When an O atom (bonded to 2 In and 2 Zn at 1.98 to 2.20 Å) in amorphous InGaZnO4 (defect-free, quenched sample 4) is calculated with HSE06 on r2SCAN geometries (remark: such values missed their lab check; a learned potential made the glass), the quadrupole coupling C_Q of ¹⁷O is -2.07 MHz.

When the reaction O-H* + O-SiCl3* → (O)2SiCl2* + HCl (later ligand exchange; following O-H* + SiCl4 → O-SiCl3* + HCl; the grafted Si is bonded to one O of the surface) on OH-terminated amorphous SiO2 (4.1 OH/nm²) (1.45 nm² slab cell) is calculated with HSE06-D3(BJ)//r2SCAN+rVV10 (remark: not checked against measurements; one patch of a glass that a learned potential made), the reaction energy (to the separated products) is 0.44 eV, the reaction energy (to the adsorbed products, before desorption) is 0.18 eV and the desorption energy of the gaseous product is 0.26 eV.